First-principles data

When In2MgRh3 (space group P-3m1) is calculated with r²SCAN, the optical absorption per unit volume of a small spherical particle in water between 400 and 700 nm is 19 μm²/μm³ and the optical absorption per unit volume of a small spherical particle in water between 700 and 1350 nm is 5.9 μm²/μm³.
When Ge2Tc4Th (space group Cmmm) is calculated with r²SCAN, the optical absorption per unit volume of a small spherical particle in water between 400 and 700 nm is 6.4 μm²/μm³ and the optical absorption per unit volume of a small spherical particle in water between 700 and 1350 nm is 2.9 μm²/μm³.